Computed values

[r2SCAN] ZnGa14Sn in P4/mmm: volume-normalized absorption cross section of a small nanosphere in water (400–700 nm) = 2.0 μm²/μm³, volume-normalized absorption cross section of a small nanosphere in water (700–1350 nm) = 0.68 μm²/μm³
[r2SCAN] La5Ni2As in I4/mcm: volume-normalized absorption cross section of a small nanosphere in water (400–700 nm) = 19 μm²/μm³, volume-normalized absorption cross section of a small nanosphere in water (700–1350 nm) = 5.8 μm²/μm³
[r2SCAN] TaPd5Cu2 in I4/mmm: volume-normalized absorption cross section of a small nanosphere in water (400–700 nm) = 10 μm²/μm³, volume-normalized absorption cross section of a small nanosphere in water (700–1350 nm) = 2.8 μm²/μm³
[r2SCAN] CaYZn10 in Pmmm: volume-normalized absorption cross section of a small nanosphere in water (400–700 nm) = 12 μm²/μm³, volume-normalized absorption cross section of a small nanosphere in water (700–1350 nm) = 6.4 μm²/μm³
[r2SCAN] Ni3Au2Zn4 in C2/m: volume-normalized absorption cross section of a small nanosphere in water (400–700 nm) = 19 μm²/μm³, volume-normalized absorption cross section of a small nanosphere in water (700–1350 nm) = 5.0 μm²/μm³
[r2SCAN+rVV10] Ba3Pd2P2 in Immm: volume-normalized absorption cross section of a small nanosphere in water (400–700 nm) = 15 μm²/μm³, volume-normalized absorption cross section of a small nanosphere in water (700–1350 nm) = 5.0 μm²/μm³
[r2SCAN] La3Zn4Sn4 in C2/m: volume-normalized absorption cross section of a small nanosphere in water (400–700 nm) = 12 μm²/μm³, volume-normalized absorption cross section of a small nanosphere in water (700–1350 nm) = 4.4 μm²/μm³
[r2SCAN] Sc6TcTl2 in P-62m: volume-normalized absorption cross section of a small nanosphere in water (400–700 nm) = 16 μm²/μm³, volume-normalized absorption cross section of a small nanosphere in water (700–1350 nm) = 6.2 μm²/μm³
[r2SCAN] Lu5Sn3 in P63/mcm: volume-normalized absorption cross section of a small nanosphere in water (400–700 nm) = 15 μm²/μm³, volume-normalized absorption cross section of a small nanosphere in water (700–1350 nm) = 4.5 μm²/μm³
[r2SCAN] CuCoCr4S8 in F-43m: volume-normalized absorption cross section of a small nanosphere in water (400–700 nm) = 8.6 μm²/μm³, volume-normalized absorption cross section of a small nanosphere in water (700–1350 nm) = 6.6 μm²/μm³
[r2SCAN+U] Cu3Ni4ZrO12 in Im-3: volume-normalized absorption cross section of a small nanosphere in water (400–700 nm) = 18 μm²/μm³, volume-normalized absorption cross section of a small nanosphere in water (700–1350 nm) = 17 μm²/μm³
[r2SCAN] CrB-type ZrNi: volume-normalized absorption cross section of a small nanosphere in water (400–700 nm) = 13 μm²/μm³, volume-normalized absorption cross section of a small nanosphere in water (700–1350 nm) = 4.9 μm²/μm³
[r2SCAN] CaCuGa5 in P4/mmm: volume-normalized absorption cross section of a small nanosphere in water (400–700 nm) = 9.6 μm²/μm³, volume-normalized absorption cross section of a small nanosphere in water (700–1350 nm) = 2.9 μm²/μm³
[r2SCAN+rVV10] ZrTe2 in R-3m: volume-normalized absorption cross section of a small nanosphere in water (400–700 nm) = 18 μm²/μm³, volume-normalized absorption cross section of a small nanosphere in water (700–1350 nm) = 3.8 μm²/μm³
[r2SCAN] MgHf3 in I4/mmm: volume-normalized absorption cross section of a small nanosphere in water (400–700 nm) = 16 μm²/μm³, volume-normalized absorption cross section of a small nanosphere in water (700–1350 nm) = 4.3 μm²/μm³
[r2SCAN] Cu5Si2 in Cmcm: volume-normalized absorption cross section of a small nanosphere in water (400–700 nm) = 24 μm²/μm³, volume-normalized absorption cross section of a small nanosphere in water (700–1350 nm) = 1.3 μm²/μm³
[r2SCAN] YCo3Cu2 in P6/mmm: volume-normalized absorption cross section of a small nanosphere in water (400–700 nm) = 15 μm²/μm³, volume-normalized absorption cross section of a small nanosphere in water (700–1350 nm) = 4.8 μm²/μm³
[r2SCAN] AgIn3Sn in Fmmm: volume-normalized absorption cross section of a small nanosphere in water (400–700 nm) = 6.2 μm²/μm³, volume-normalized absorption cross section of a small nanosphere in water (700–1350 nm) = 1.4 μm²/μm³
[r2SCAN] Ti6Co2N in P21/c: volume-normalized absorption cross section of a small nanosphere in water (400–700 nm) = 11 μm²/μm³, volume-normalized absorption cross section of a small nanosphere in water (700–1350 nm) = 4.0 μm²/μm³
[r2SCAN] NiPdAgIn in F-43m: volume-normalized absorption cross section of a small nanosphere in water (400–700 nm) = 24 μm²/μm³, volume-normalized absorption cross section of a small nanosphere in water (700–1350 nm) = 6.5 μm²/μm³
[r2SCAN] CaLaRh4Sn2 in P-6m2: volume-normalized absorption cross section of a small nanosphere in water (400–700 nm) = 19 μm²/μm³, volume-normalized absorption cross section of a small nanosphere in water (700–1350 nm) = 5.8 μm²/μm³
[r2SCAN] Ba4Pt2Au5 in P2/m: volume-normalized absorption cross section of a small nanosphere in water (400–700 nm) = 16 μm²/μm³, volume-normalized absorption cross section of a small nanosphere in water (700–1350 nm) = 6.6 μm²/μm³
[r2SCAN] TiMo3 in P2_1/m: volume-normalized absorption cross section of a small nanosphere in water (400–700 nm) = 10 μm²/μm³, volume-normalized absorption cross section of a small nanosphere in water (700–1350 nm) = 3.3 μm²/μm³
[r2SCAN] La6PtZn5 in Cmmm: volume-normalized absorption cross section of a small nanosphere in water (400–700 nm) = 21 μm²/μm³, volume-normalized absorption cross section of a small nanosphere in water (700–1350 nm) = 5.4 μm²/μm³
[r2SCAN] ordered ScAs0.75P0.25 in Cmmm: volume-normalized absorption cross section of a small nanosphere in water (400–700 nm) = 12 μm²/μm³, volume-normalized absorption cross section of a small nanosphere in water (700–1350 nm) = 3.8 μm²/μm³
[r2SCAN] Ti5ZnAl2 in I4/mmm: volume-normalized absorption cross section of a small nanosphere in water (400–700 nm) = 15 μm²/μm³, volume-normalized absorption cross section of a small nanosphere in water (700–1350 nm) = 4.6 μm²/μm³
[r2SCAN] ReN2 in P21/c: volume-normalized absorption cross section of a small nanosphere in water (400–700 nm) = 5.9 μm²/μm³, volume-normalized absorption cross section of a small nanosphere in water (700–1350 nm) = 1.5 μm²/μm³
[r2SCAN] RhPdZn4 in C2/m: volume-normalized absorption cross section of a small nanosphere in water (400–700 nm) = 20 μm²/μm³, volume-normalized absorption cross section of a small nanosphere in water (700–1350 nm) = 5.2 μm²/μm³
[r2SCAN] HfZr2Pt in Imm2: volume-normalized absorption cross section of a small nanosphere in water (400–700 nm) = 16 μm²/μm³, volume-normalized absorption cross section of a small nanosphere in water (700–1350 nm) = 4.0 μm²/μm³
[r2SCAN] Ca4AsP2 in I-42d: volume-normalized absorption cross section of a small nanosphere in water (400–700 nm) = 2.7 μm²/μm³, volume-normalized absorption cross section of a small nanosphere in water (700–1350 nm) = 16 μm²/μm³
[r2SCAN] Ti2PdCu3Al2 in P-4m2: volume-normalized absorption cross section of a small nanosphere in water (400–700 nm) = 15 μm²/μm³, volume-normalized absorption cross section of a small nanosphere in water (700–1350 nm) = 6.5 μm²/μm³
[r2SCAN] Ho4Co3Ga16 in P4/mmm: volume-normalized absorption cross section of a small nanosphere in water (400–700 nm) = 9.4 μm²/μm³, volume-normalized absorption cross section of a small nanosphere in water (700–1350 nm) = 3.3 μm²/μm³